Calculated properties

At the rVV10 level, NaCd2GaSe2S2 [#42] (remark: doubtful: it includes the strain energy of another functional's geometry) shows a mixing energy relative to NaCd2GaS4 and NaCd2GaSe4 in the I-42m structure of 3.419 meV atom⁻¹.